DFT results

Compound & Space group & Functional & Absorption of a small sphere in water (400 to 700 nm) [μm²/μm³] & Absorption of a small sphere in water (700 to 1350 nm) [μm²/μm³] \\
\hline
La3Ni2Pd2Si4 & Immm, orthorhombic & r²SCAN & 20 & 7.7 \\
CuIrS4 & P21/c, monoclinic & r²SCAN & 12 & 3.9 \\